DFT results

Formula	System	Theory	Remark	Carbon-silicon distance in the activated complex (bond being broken) [angstrom]	Rigid-slab imaginary frequency at the first-order saddle point, given as a positive number [1/cm]	Q$_{ads}$^TS (Bader, net) [e]	Zero-point energy correction to the forward activation energy [eV]
the reaction SiCH3* → CH3* + Si* on Ni-terminated δ-Ni2Si(100) (axes b < a < c) precovered with 13.4 Si per nm²	1.05 nm² cell	rev-vdW-DF2	the surface itself rearranges	2.20	229	-0.19	-0.06